At the HSEsol level, a neutral Pt interstitial (Pt(i)) in Pt3Ag3Te8 (R-3m) (calculated in a cell of 28 atoms) shows a density of electronic states g(E) within roughly 0.4 eV on either side of the Fermi level of 0.367 states/eV per atom.

According to HISS+SOC, an isolated sheet of PbAt2 (P63mc) (2-layer) has a calculated direct band gap of 1.165 eV.

At the PBEsol level, Ba4SnTe3S12 (Pm) shows a median optical excitation energy of 3.804 eV.

According to PBEsol+DMFT, shandite-type Rh3In2S2 has a calculated VBM–CBM gap of 0.00 eV.

According to LDA, N at the P position (N(P)) (site 3 of 3) in In3Al2P3Sb2 (Cm) (1-in-9 replacement) (remark: doubtful: it includes the strain energy of another functional's geometry) has a substitution energy of 0.04 eV.

According to mBEEF, a neutral Ga-site vacancy (V(Ga)) (site 1 of 4) in Ga7Al3 (P-1) (calculated in a cell of 30 atoms) has a density of electronic states g(E) within roughly 0.4 eV on either side of the Fermi level of 0.386 states/eV per atom.

At the r2SCAN+D4 level, MgBi2F12 (P-1) shows an electron effective mass of 1.02 m₀.

At the r2SCAN+D3(BJ)+SOC level, the LuH2O2Cl(010) surface (P21/m) (5.2 Å thick film) shows a VBM depth below vacuum of 7.59 eV.